DFT results

Crystal; System; Functional; Remark; Desorption energy of the volatile etch product [eV]
NiCl2 (10-14); reaction Ni(acac)2* → Ni vacancy + Ni(acac)2(g) at a top Ni atom (originally bonded to 5 Cl), lateral cell area of 1.44 nm²; rev-vdW-DF2//r2SCAN+rVV10; "not checked against measurements; another spin state is close in energy; its electronic state is in doubt"; 1.15
five-coordinate site of α-AlF3(01-12); reaction Al(acac)2* + F* → Al vacancy + AlF(acac)2(g) at a top Al atom (originally bonded to 5 F), lateral cell area of 1.92 nm²; ωB97M-V//r2SCAN+rVV10; "not checked against measurements; a state may be metastable"; 5.43
HfF4 (100); reaction Hf(HCOO)2* + 2 F* → Hf vacancy + HfF2(HCOO)2(g) at a top Hf atom (originally bonded to 6 F), lateral cell area of 1.52 nm²; RPBE//r2SCAN+rVV10; not checked against measurements; 0.92
δ-ZnCl2(100); reaction Zn(PMe3)* + 2 Cl* → Zn vacancy + ZnCl2(PMe3)(g) at a top Zn atom (originally bonded to 4 Cl), 1.82 nm² cell; rev-vdW-DF2//r2SCAN+rVV10; not checked against measurements; 2.25
amorphous-phase GaF3; reaction GaCl3* → Ga vacancy + GaCl3(g) at a top Ga atom (originally bonded to 5 F), lateral cell area of 1.39 nm²; rev-vdW-DF2//r2SCAN+rVV10; "not checked against measurements; one site of one small amorphous model"; 1.80
chlorinated monoclinic HfO2(-111), with 9.2 Cl per nm²; reaction Hf(SCH3)* + 3 Cl* → Hf vacancy + HfCl3(SCH3)(g) at a top Hf atom (originally bonded to 4 O and 3 Cl), 1.31 nm² cell; RPBE//r2SCAN+rVV10; "not checked against measurements; includes the strain of a crowded layer; may include a rearrangement of the surface"; -0.25
β-Ga2O3(010) slab with a fluorinated surface holding 11.6 F per nm²; reaction GaBr* + 2 F* → Ga vacancy + GaF2Br(g) at a top Ga atom (originally bonded to 3 F and 2 O), lateral cell area of 1.37 nm²; RPBE//r2SCAN+rVV10; "not checked against measurements; the surface is metastable, as it has a lower form"; 2.05
fluorinated anatase TiO2(101) carrying 10.3 F/nm²; reaction Ti(CH3)2* + 2 F* → Ti vacancy + TiF2(CH3)2(g) at a top Ti atom (originally bonded to 4 O and 2 F), lateral cell area of 1.16 nm²; rev-vdW-DF2//r2SCAN+rVV10; "not checked against measurements; a state may be metastable"; 2.72
bare bixbyite In2O3(111) surface; reaction InCl3(TMEDA)* + 3 H* (on O) → In vacancy holding 3 H + InCl3(TMEDA)(g) (TMEDA = tetramethylethylenediamine) at a top In atom (originally bonded to 5 O), lateral cell area of 1.78 nm²; HSE06-D3(BJ)//r2SCAN+rVV10; "not checked against measurements; a state may be metastable; the last uptake includes an O atom's return to its site"; 3.12
β-ZrF4(100) with one added ZrF4 unit; reaction Zr(OCH3)* + 3 F* → ZrF3(OCH3)(g) at the added Zr atom (originally bonded to 6 F), 1.54 nm² cell; r2SCAN+rVV10; "not checked against measurements; a state may be metastable"; 2.38
LaF3 (0001); reaction La(Me2amd)* + 2 F* → La vacancy + LaF2(Me2amd)(g) (Me2amd = N,N'-dimethylacetamidinate) at a top La atom (originally bonded to 9 F), lateral cell area of 1.33 nm²; HSE06-D3(BJ)//r2SCAN+rVV10; not checked against measurements; 5.45
fluorinated w-ZnO(10-10) (11.9 F/nm²); reaction Zn(acnac)* + F* → Zn vacancy + ZnF(acnac)(g) (acnac = 4-iminopent-2-en-2-olate) at a top Zn atom (originally bonded to 4 F and 1 O), lateral cell area of 1.34 nm²; r2SCAN+rVV10; "not checked against measurements; the surface is metastable, as it has a lower form"; 2.79